DFT results

Within DFT-r2SCAN, orthorhombic La-Ag-Ga compound La<sub>2</sub>AgGa<sub>3</sub> (Fmmm) is found to have a resistivity times mean free path along worst axis of 32.8 ×10⁻¹⁶ Ω m².
rhombohedral Sc-Hf-Fe compound ScHf<sub>3</sub>Fe<sub>4</sub> (R-3m) was studied in DFT-r2SCAN, where its resistivity times mean free path along worst axis equals 16.3 ×10⁻¹⁶ Ω m².